DFT results

- bare (111) face of copper, reaction AlMe2(OiPr) → C5H12AlO* + H* (by C-H scission; AlMe2(OiPr) = isopropoxodimethylaluminium) at a full inhibitor layer of acetic acid (bound by AcOH → C2H3O2* + ½ H2; 6.7 per nm²), 1.48 nm² supercell, gas pressure 10 Pa: transition-state theory on r2SCAN+rVV10 (remark: not checked against measurements; assumes that the H is carried off; the inhibitors move aside, over an unknown barrier; with estimated vibrations) log10 of the site-normalized net reaction rate in s⁻¹ at 150 °C, with competing channels neglected -11.6, log10 of the site-normalized net reaction rate in s⁻¹ at 250 °C, with competing channels neglected -9.7, log10 of the site-normalized net reaction rate in s⁻¹ at 350 °C, with competing channels neglected -8.3
- bare (0001) face of ruthenium, reaction [C5H14NSi]* + Ti(NMe2)4 → NMe2* + [C5H14NSi]Ti(NMe2)3* (Ti(NMe2)4 = tetrakis(dimethylamido)titanium) at a full inhibitor layer of (dimethylamino)trimethylsilane (bound by SiMe3(NMe2) → SiC5H14N* + ½ H2; 1.9 per nm²), 1.57 nm² supercell, gas pressure 10 Pa: transition-state theory on rev-vdW-DF2//r2SCAN+rVV10 (remark: not checked against measurements; from a constrained structure, not a true saddle; with estimated vibrations) log10 of the site-normalized net reaction rate in s⁻¹ at 150 °C, with competing channels neglected -28.6, log10 of the site-normalized net reaction rate in s⁻¹ at 250 °C, with competing channels neglected -24.5, log10 of the site-normalized net reaction rate in s⁻¹ at 350 °C, with competing channels neglected -22.0